Calculated properties

Formula  Symmetry  Case  Method  Result
(0 1 0) Rb<sub>2</sub>S<sub>3</sub> surface  Cmc2<sub>1</sub>, No. 36  Rb-terminated, with Rb and 2 S beneath, from the bulk band edges  HSE06  ionization potential (IP) 3.50 eV
(1 0 0) alpha-SnSe surface  Pnma, No. 62  Sn-terminated, with Se beneath  r2SCAN+rVV10  half the trace of the surface stress tensor (tensile positive) 0.0 N/m
BaZn<sub>2</sub>O<sub>3</sub>  Immm, No. 71  iron replacing zinc  r2SCAN with HSE06 band edges  zero-phonon line (ZPL) for electron capture at q = +2 2.28 eV; relaxation energy for electron capture in charge state +2 1.03 eV; average vibrational quantum for electron capture by a centre of charge +2 69 meV; lower limit on the Huang–Rhys factor for electron capture by a center of charge +2 15.0; classical energy barrier to non-radiative electron capture by the defect in charge state +2 0.38 eV; PL band maximum ħω_max for radiative capture of a CBM electron in charge state +2 1.25 eV
(3 1 -1) Ni<sub>2</sub>VSn surface  C2/m, No. 12  Ni<sub>2</sub>VSn-terminated, with Ni<sub>2</sub>VSn beneath  r2SCAN  sphere-integrated magnetisation of the outermost vanadium atoms 2.00 μB